Calculated properties

ωB97M-V//PBE0-D3(BJ) run on gas-phase reaction Al(iBu)Cl2 → AlCl2 + iBu (remark: not checked against measurements) finished: bond dissociation enthalpy at 298 K = 343.1 kJ/mol, Gibbs energy of reaction at 298 K and 1 bar = 289 kJ/mol, Gibbs energy of reaction at 500 K and 1 bar = 251 kJ/mol, Gibbs energy of reaction at 700 K and 1 bar = 212 kJ/mol
rev-vdW-DF2//r2SCAN+rVV10 run on SiMe3(OMe) adsorbed on a free monolayer of MoS2, associative (non-dissociative) adsorption at 0.72 nm⁻² (remark: not checked against measurements) finished: adsorption energy (negative if bound) = -0.43 eV
r2SCAN-D4//ωB97X-D3(BJ) run on gas-phase reaction Si(CH3)3(N(CH3)2) + SiH3OH → Si(CH3)3(OSiH3) + HN(CH3)2, second reactant: a molecular model of a lone silanol, in its smallest model; surface modeled: silica (remark: not checked against measurements) finished: activation enthalpy at 298 K (from separated reactants, singlet path) = 36.8 kJ/mol
ωB97X-D3(BJ) run on gaseous N2H, name: diazenyl radical (remark: the neutral has a lower form) finished: N-N distance = 1.168 Å, N-H bond length = 1.053 Å, H-N-N angle = 117 degrees
r2SCAN+rVV10 run on Pca2₁ ZrO2 with an uncompensated oxygen-vacancy concentration of 1.56% of the O sublattice, (111)-oriented film, -2% biaxial strain, Zr32O63 supercell finished: density = 6.170 g/cm³, effective polar phonon frequency = 322 cm-1
PBEsol ΔSCF on r2SCAN+rVV10 geometries run on pristine NiAl (110) facet, Ti atom (bonded to 4 I, and to Ni of the surface) of intact adsorbed TiI4, adsorbed at a surface density of 1.08 × 10¹⁴ per cm² (remark: its lab check passed, but had no case like this; its calibration, in a metal, may not carry over; at best metastable, as a reacted form is lower; less sure for a transition metal in a compound) finished: core-level Ti 2p3/2 binding energy (from the Fermi level, calibrated to one measured line) = 454.60 eV
HISS run on O vacancy near the interface of nitrided SiO2 on Si(001), 0.2 Å into the amorphous SiO2 from interface 1, total charge 0, reaction: Si-Si + H2 → Si-H + H-Si (remark: one path at one site in one model; an end point may not be fully relaxed; more than one step, with one saddle converged; not checked against measurements) finished: reverse barrier = 2.14 eV
r2SCAN meta-GGA run on monoclinic hafnium dioxide, B(i) center, at the global minimum of its migration energy profile (remark: a rival form or path lies close; not checked against measurements) finished: relaxation volume (charge +3, Fermi level at the valence band top) = 5.6 Å³, relaxation volume (charge +3, Fermi level at the conduction band bottom) = 8.2 Å³
ωB97M-V//ωB97X-D3(BJ) run on gaseous SiMe2(OSiH3), name: dimethyl(siloxo)silicon finished: Si 3p share of the extra electron's orbital in the relaxed anion = 54 %, Si 3s share of the extra electron's orbital in the relaxed anion = 20 %, O 2p share of the extra electron's orbital in the relaxed anion = 6 %, H 1s share of the extra electron's orbital in the relaxed anion = 6 %, C 2p share of the extra electron's orbital in the relaxed anion = 6 %, share of the extra electron's orbital in the relaxed anion that lies outside the free atoms' occupied shells = 4 %
harmonic transition-state theory on r2SCAN+rVV10//rev-vdW-DF2 run on MoBr4* → MoBr3* + Br* on Mo(321) (remark: the same calculation in rev-vdW-DF2 missed its lab check on barriers; it probably has a faster way to split; further bonds break past the saddle) finished: log10 of the forward rate constant in s⁻¹ (200 °C) = 12.2, log10 of the forward rate constant in s⁻¹ (300 °C) = 12.2, log10 of the forward rate constant in s⁻¹ (400 °C) = 12.3, log10 of the backward rate constant in s⁻¹ (300 °C, per site at unit coverages) = 9.7, log10 of the reaction probability per collision from the gas (300 °C) = 0.0
ωB97M-V//r2SCAN+rVV10 run on 2,2,6,6-tetramethyl-3,5-heptanedione (enol) adsorbed on amorphous SiO2 with 4.1 OH per nm², associative (non-dissociative) adsorption at 0.34 nm⁻² (remark: the same calculation in r2SCAN+rVV10 missed its lab check; one small patch, and a learned potential made the glass; the surface is metastable, as it has a lower form) finished: adsorption energy (negative if bound) = -1.33 eV
ωB97M-V/SMD//B3LYP-D4 run on second transition state in the aqueous cleavage of the Si-O bond of Si(CH3)2F-OSiH3 (a cluster model of a low-k organosilicate) by HF, 3 further explicit waters, etchant at 1 mol/L, associative path; at this point: Si-O breaks and H transfer finished: Si-O Wiberg bond order (bond to the leaving group) = 0.38, intrinsic atomic orbital charge on the central Si = 1.75 e, intrinsic atomic orbital charge on the leaving O = -0.96 e
r2SCAN+rVV10 run on non-polar orthorhombic (Pbcn) ZrO2 with Sc on 12.5% of the cation sites and F on 6.25% of the anion sites, stress-free, one quasi-random Zr28Sc4O60F4 cell finished: effective coordination number of Sc = 5.9, mean bond length of Sc = 2.093 Å, effective coordination number of Zr = 5.7, mean bond length of Zr = 2.092 Å, effective coordination number of O = 2.9, mean bond length of O = 2.088 Å
r2SCAN-D4//ωB97X-D3(BJ) run on gas-phase dissociative ionization e⁻ + Se(NH2)(NEtMe) → Se(NEtMe)⁺ + NH2 + 2 e⁻ (remark: not checked against measurements) finished: thermochemical threshold energy at 0 K = 9.60 eV
GGA-PBEsol run on TiO2:Er (rutile, 2 Er_Ti + 1 V_O in 8 f.u.), lowest-energy config. found, stress = 0, s.g. Imm2, ideal-rutile axes a ≤ b (remark: the same calculation in PBEsol on the r2SCAN+rVV10 structure missed its lab check) finished: optical permittivity along a = 5.37, optical permittivity along b = 5.37, optical permittivity along c = 5.95
ωB97M-V//ωB97X-D3(BJ) run on gas-phase F⁻ elimination from SiF3(NH3)⁻ (a complex of weakly interacting fragments) to form SiF2(NH3) (remark: not checked against measurements) finished: dissociation energy at 0 K = 3.15 eV